First-principles data

α-cristobalite SiO₂(101) surface with 4.9 single silanol groups per nm², band of the bend of OH bonded to Si (the highest in wavenumber of 3 such; one mode per cell) at the reacting site before the step Hf-O-H* + TiCl4 → Hf-O-TiCl3* + HCl (earlier: HfCl4 binds at O-H and loses Cl as HCl, then H2O replaces the grafted group's Cl with OH, releasing HCl (three times)), cell covering 1.6 square nanometres by rev-vdW-DF2 (remark: not checked against measurements) -> per-cell infrared absorption intensity for light polarized normal to the surface 33 km/mol